Calculated properties

Q: What does r2SCAN with HSE06 band edges give for Ga on Ge's site in In2GeS4 (Pnma)?
A: The number of unpaired spins in charge state +1 is 0.00, the number of unpaired spins in charge state 0 is 1 and the number of unpaired spins in charge state -1 is 0.00.

Task: estimate the r2SCAN with HSE06 band edges result for W on Nb's site in GeNb2O6 (Cc) (site 4a at 0.33 0.26 0.02) (remark: further charges may be stable).
Answer: number of unpaired spins in charge state +1 0.00 and number of unpaired spins in charge state 0 1

Task: estimate the r2SCAN with HSE06 band edges result for V_S in 6H-ZnS (site 2b at 1/3 2/3 0.29).
Answer: number of unpaired spins in charge state +2 0.00, number of unpaired spins in charge state 0 0.00, number of unpaired spins in charge state -1 1 and number of unpaired spins in charge state -2 0.00

Q: What does r2SCAN with HSE06 band edges give for La on Y's site in cubic Y2O3 (Ia-3) (site 8a at 0 0 0)?
A: The number of unpaired spins in charge state 0 is 0.00 and the number of unpaired spins in charge state -1 is 1.

Q: What does r2SCAN with HSE06 band edges give for Be_B in rhombohedral Ba2MgB6O12 (R-3) (remark: further charges may be stable)?
A: The number of unpaired spins in charge state 0 is 1 and the number of unpaired spins in charge state -1 is 0.00.

Q: What does r2SCAN with HSE06 band edges give for La_W in rhombohedral La6WO12 (R-3) (remark: further charges may be stable)?
A: The number of unpaired spins in charge state -2 is 1 and the number of unpaired spins in charge state -3 is 0.00.

Task: estimate the r2SCAN with HSE06 band edges result for Co_Be in beta-BeO.
Answer: number of unpaired spins in charge state +2 5, number of unpaired spins in charge state +1 4, number of unpaired spins in charge state 0 3, number of unpaired spins in charge state -1 2, number of unpaired spins in charge state -2 1 and number of unpaired spins in charge state -3 0.00

Task: estimate the r2SCAN with HSE06 band edges result for Mg_Y in monoclinic Sr6Y2Ga4O15 (C2).
Answer: number of unpaired spins in charge state +1 0.00, number of unpaired spins in charge state 0 1 and number of unpaired spins in charge state -1 0.00

Task: estimate the r2SCAN with HSE06 band edges result for V_Ti in tetragonal Pb2ZrTiO6 (P4mm) (remark: further charges may be stable).
Answer: number of unpaired spins in charge state +4 0.00, number of unpaired spins in charge state +1 1, number of unpaired spins in charge state 0 0.00 and number of unpaired spins in charge state -4 0.00

Task: estimate the r2SCAN+rVV10 with HSE06 band edges result for V_Zn in tetragonal Zn2TeSe (P-4m2).
Answer: number of unpaired spins in charge state 0 0.00, number of unpaired spins in charge state -1 1 and number of unpaired spins in charge state -2 0.00

Q: What does r2SCAN+rVV10 with HSE06 band edges give for N_S in orthorhombic Rb2AgNbS4 (Fddd) (remark: further charges may be stable)?
A: The number of unpaired spins in charge state 0 is 1 and the number of unpaired spins in charge state -1 is 0.00.

Q: What does r2SCAN with HSE06 band edges give for C_O in orthorhombic BaNiO2 (Cmcm) (remark: further charges may be stable)?
A: The number of unpaired spins in charge state 0 is 0.00 and the number of unpaired spins in charge state -1 is 1.

Task: estimate the r2SCAN+rVV10 with HSE06 band edges result for Co on Mg's site in Mg2CdZnSe4 (I-42m).
Answer: number of unpaired spins in charge state +1 4, number of unpaired spins in charge state 0 3 and number of unpaired spins in charge state -1 2

Task: estimate the r2SCAN with HSE06 band edges result for Eu_Ca in orthorhombic SrCaSi (Pnma).
Answer: number of unpaired spins in charge state +1 6 and number of unpaired spins in charge state 0 7

Q: What does r2SCAN+rVV10 with HSE06 band edges give for O_Br in orthorhombic BaThBr6 (Pmma) (site 4i at 0.07 0 0.86)?
A: The number of unpaired spins in charge state +1 is 0.00, the number of unpaired spins in charge state 0 is 1 and the number of unpaired spins in charge state -1 is 0.00.

Task: estimate the r2SCAN with HSE06 band edges result for Cu_i in wurtzite ZnO (P6_3mc).
Answer: number of unpaired spins in charge state +2 1 and number of unpaired spins in charge state +1 0.00